[PBEsol+SOC] NiTi2 (I4/mmm), (001) slab, 14.4 Å film: computed bandgap = 0.0 eV
[HSE06+D3] Se2V (P-6m2), two-dimensional (2D) nanosheet, 1 layer: computed bandgap = 0.8 eV